- Mo4Mn2InO17 [P-3m1, trigonal]: PBE+U energy of formation -1.75 eV per atom
- Pb2ZrSnO6 [P4mm]: RPBE (remark: doubtful: it includes the strain energy of another functional's geometry) energy of formation -1.76 eV per atom
- Hf5TaC4 [P-3m1, trigonal]: r2SCAN (remark: doubtful: it includes the strain energy of another functional's geometry) energy of formation -0.81 eV per atom
- MgSnN2 [P-6m2, hexagonal]: MACE-MPA-0 (machine-learned potential) energy of formation -0.30 eV per atom